First-principles data

formula  symmetry  case  functional  remark  step energy per repeat unit along the edge [meV]  step line energy [meV/Å]
cobalt  Fm-3m, #225  close-packed B-type step (triangular microfacet) on the (111) surface, vicinal model: unreconstructed (553), single-height steps, terrace width = 9.2 Å  LDA on rescaled PBEsol geometries  the same calculation in r2SCAN+rVV10 missed its lab check  498  205.4